Computed values

crystal	symmetry	case	theory	result
Ti₃Ir₂NiGaSi₂	No. 38	-	LDA	density of states within about 0.4 eV of the Fermi level 0.605 states/eV per atom; energy of mixing from Ti3Ir2NiGa3 and Ti3Ir2NiSi3 in the P-62m structure -15.98 meV/atom
Mg₂Y₃In	No. 164	(11-20)-oriented surface, 10.6 Å thin film	PBEsol	surface energy 1.08 J/m²